First-principles data

* B2Os in P63/mmc: time-dependent LDA TDDFT principal electron energy-loss peak position 28.6 eV
* Al2CuO4 spinel: time-dependent r2SCAN TDDFT principal electron energy-loss peak position 25.5 eV
* Li2MgS4Si in I-4: time-dependent LDA TDDFT principal electron energy-loss peak position 17.7 eV
* Al7Cu4Ru in R-3m: time-dependent r2SCAN TDDFT principal electron energy-loss peak position 17.1 eV
* rhombohedral perovskite Cl3CsGe: time-dependent LDA TDDFT principal electron energy-loss peak position 21.2 eV
* MgO4Te in I41md: time-dependent r2SCAN TDDFT principal electron energy-loss peak position 24.6 eV
* AlRe2Si in P4/mmm: time-dependent r2SCAN TDDFT principal electron energy-loss peak position 23.6 eV
* MoSiTc2 in Fm-3m: time-dependent LDA TDDFT principal electron energy-loss peak position 25.4 eV
* Cl6K2Mn in Fm-3m: time-dependent LDA TDDFT principal electron energy-loss peak position 23.5 eV
* AlSbO4 in Cmmm: time-dependent r2SCAN TDDFT principal electron energy-loss peak position 24.8 eV
* B3Re2 in P63/mmc: time-dependent LDA TDDFT principal electron energy-loss peak position 28.0 eV
* BeLi2S4Si in I-42m: time-dependent LDA TDDFT principal electron energy-loss peak position 19.1 eV
* BeOs2 in I4/mmm: time-dependent LDA TDDFT principal electron energy-loss peak position 29.5 eV
* BMoRe in Fmmm: time-dependent LDA TDDFT principal electron energy-loss peak position 27.2 eV
* C2MoW in P-6m2: time-dependent r2SCAN TDDFT principal electron energy-loss peak position 27.9 eV
* Mo3B in Cmcm: time-dependent LDA TDDFT principal electron energy-loss peak position 25.5 eV
* Rb2SSe2 in Cmc21: time-dependent LDA TDDFT principal electron energy-loss peak position 21.2 eV
* AgMg2InS4 in Cm: time-dependent LDA TDDFT principal electron energy-loss peak position 15.9 eV
* Li2PRb in Pmmn: time-dependent LDA TDDFT principal electron energy-loss peak position 10.2 eV
* P3RbSi2 in P-4m2: time-dependent LDA TDDFT principal electron energy-loss peak position 18.4 eV
* B3Fe2 in P63/mmc: time-dependent LDA TDDFT principal electron energy-loss peak position 27.2 eV
* CH2 in Pnma: time-dependent r2SCAN TDDFT principal electron energy-loss peak position 21.1 eV
* BCU in Cmcm: time-dependent LDA TDDFT principal electron energy-loss peak position 34.0 eV
* LiNbO3-type MgO3Si: time-dependent r2SCAN TDDFT principal electron energy-loss peak position 26.1 eV